DFT results

We ran r²SCAN+rVV10 on K2Sb3S6 [C2/m] and found that its plasma frequency along a is 2.14 eV, its plasma frequency along b is 2.17 eV, its plasma frequency along c is 0.76 eV and its highest plasma frequency of any direction is 2.17 eV.